Sn6Fe4Y in I-42m was studied in BEEF-vdW (remark: doubtful: it includes the strain energy of another functional's geometry), where its formation enthalpy equals -0.1 eV atom⁻¹. An As-for-Ge substitution in Ba5Ge2Bi in Fmmm (sublattice concentration 1/8) was studied in LDA, where its N(E) within ~0.4 eV of EF equals 0.441 states/eV per atom. ordered W2.5Mo0.5Al in P-4m2 was studied in PBEsol, where its N(E) within ~0.4 eV of EF equals 0.407 states/eV per atom, its polycrystalline shear modulus in the Voigt-Reuss-Hill approximation equals 147.1 GPa, its aggregate Young's modulus Y (VRH) equals 371.8 GPa, its elastic stiffness c11 equals 527.2 GPa, its elastic stiffness c12 equals 127.9 GPa and its elastic stiffness c13 equals 135.7 GPa. Within BLYP, a (11-20) slab of NbTiHfN3 in P3m1 (slab thickness = 6.2 Å) is found to have a N(E) within ~0.2 eV of EF of 0.513 states/eV per atom. Within TM, a Cd-for-Co substitution in CoTiSi in P-62m (sublattice concentration 1/9) is found to have a N(E) within ~0.4 eV of EF of 0.687 states/eV per atom. Within r2SCAN, a (010) slab of NiHf2P in P21/m (slab thickness = 3.6 Å) (remark: doubtful: it includes the strain energy of another functional's geometry) is found to have a surface energy σ of 2.4 J/m^2. V substituting for Mo in Ti2MoPd in P4/mmm (1 in 8) was studied in MS-PBEl, where its N(E) within ~0.4 eV of EF equals 0.771 states/eV per atom. A Li-for-Fe substitution (next to 8 Fe) in Fe11Si5 in Pm-3m (sublattice concentration 1/22) was studied in PBEsol+DMFT, where its maximum dynamically screened moment of a d shell in the paramagnetic state equals 2.344 μB and its largest instantaneous d-shell magnetic moment equals 2.607 μB. Within LDA, a Ga-for-Zn substitution in Zn3BeS4 in P-43m (sublattice concentration 1/12) is found to have a total spin magnetic moment of the cell of 0.923 μB and a highest spin magnetic moment among all atomic sites of 0.251 μB. Within HSE06, SnNi2Nb in Fm-3m is found to have a N(E) within ~0.4 eV of EF of 0.391 states/eV per atom. Pb substituting for Ag in Ag2SiTe3 in Cm (1 in 12) was studied in r2SCAN, where its substitutional energy equals 0.5 eV. Within HSE06, a (001) slab of TiHf4C2N3 in Immm (slab thickness = 7.9 Å) is found to have a calculated energy band gap of 0.0 eV.